According to DFT-r2SCAN, MnLi2GeSe4 [I-42m] has an elastic stiffness c44 of 18.02 GPa, a largest on-site spin moment of 4.451 μ_B, a Voigt-Reuss-Hill Poisson ratio ν_VRH of 0.318, an aggregate compressional wave velocity V_P of 3.868 km s⁻¹, an aggregate shear-wave velocity V_S of 1.997 km s⁻¹ and a Debye temperature (elastic) of 231.6 K.
According to RPA@r2SCAN, AgCu2 [P63/mmc] has an enthalpy of formation of 0.1 eV/atom.
At the r2SCAN+D3(BJ) level, VHgS2 [Pmc21] (ISPIN = 1) (remark: doubtful: it includes the strain energy of another functional's geometry) shows a relative energy vs. FM start of 64.65 meV per V atom.
At the PET-OMat-S (machine-learned potential) level, Nb2Ta2GeP7 [P1] shows a G_H of 73.26 GPa, a Hill Young's modulus E_H of 185.7 GPa, a Voigt-Reuss-Hill Poisson ratio ν_VRH of 0.268, an aggregate compressional wave velocity V_P of 5.738 km s⁻¹, an aggregate shear-wave velocity V_S of 3.233 km s⁻¹ and a Debye temperature (elastic) of 420.4 K.